First-principles data

* diamond cubic Si (space group Fd-3m), Pt on Si's site next to interstitial C, charge -1, spin 1/2, about Cs symmetry, nucleus: Si with 4 Si at 2.33 to 2.37 Å, 3.29 Å from the atom with the most spin, mean of 2 alike: PBEsol on HSE06 geometries (remark: another electronic state than HSE06's; the isotropic part lacks core polarization) isotropic ²⁹Si hyperfine parameter A$_{iso}$ -8.34 MHz, ²⁹Si anisotropic HFCC A$_{aniso}$ (A∥ = A$_{iso}$ + 2A_aniso) -0.65 MHz
* α-quartz silica, carbon–oxygen defect pair (C$_\text{Si}$–O$_\text{i}$), charge +1, spin 1/2, about C1 symmetry, nucleus: Si with 4 O at 1.59 to 1.71 Å, 2.44 Å from the atom with the most spin: HSE06 hybrid DFT (remark: the isotropic part lacks core polarization) isotropic ²⁹Si hyperfine parameter A$_{iso}$ 8.70 MHz, ²⁹Si anisotropic HFCC A$_{aniso}$ (A∥ = A$_{iso}$ + 2A_aniso) -0.63 MHz
* 4H-SiC (space group P63mc), vacancy of Si next to interstitial F, 4H polytype, charge -2, spin 1/2, on the quasi-cubic site of Si, about Cs symmetry, nucleus: Si with 4 C at 1.86 to 1.89 Å, 4.55 Å from the atom with the most spin, mean of 2 alike: DD-PBE0 on HSE06 geometries (remark: rough, as it's sensitive to the k-mesh; the isotropic part lacks core polarization) isotropic ²⁹Si hyperfine parameter A$_{iso}$ -1.49 MHz, ²⁹Si anisotropic HFCC A$_{aniso}$ (A∥ = A$_{iso}$ + 2A_aniso) -1.69 MHz
* Si2N2O (space group Cmc21), O on N's site next to interstitial H, charge -1, spin 1/2, about C1 symmetry, nucleus: Si with 1 H at 1.47 Å, 1 O at 1.66 Å, 2 N at 1.80 to 1.81 Å and 1 Si at 2.48 Å, 2.48 Å from the atom with the most spin: PBEsol on HSE06 geometries (remark: this charge is never the stable one; the isotropic part lacks core polarization) isotropic ²⁹Si hyperfine parameter A$_{iso}$ -10.5 MHz, ²⁹Si anisotropic HFCC A$_{aniso}$ (A∥ = A$_{iso}$ + 2A_aniso) -15.1 MHz
* zinc-blende SiGe (space group F-43m), interstitial B, an ordered alloy, charge 0, spin 1/2, about Cs symmetry, nucleus: Si with 1 B at 1.95 Å and 3 Ge at 2.38 to 2.45 Å, 3.31 Å from the atom with the most spin: PBEsol on HSE06 geometries (remark: this charge is never the stable one; the isotropic part lacks core polarization) isotropic ²⁹Si hyperfine parameter A$_{iso}$ -70.0 MHz, ²⁹Si anisotropic HFCC A$_{aniso}$ (A∥ = A$_{iso}$ + 2A_aniso) -1.64 MHz
* β-silicon nitride, silicon interstitial, charge -3, spin 1/2, about C3h symmetry, nucleus: Si with 3 Si at 2.34 Å, part of the defect and with the most spin: HSE06 hybrid DFT (remark: the isotropic part lacks core polarization) isotropic ²⁹Si hyperfine parameter A$_{iso}$ -44.4 MHz, ²⁹Si anisotropic HFCC A$_{aniso}$ (A∥ = A$_{iso}$ + 2A_aniso) -71.0 MHz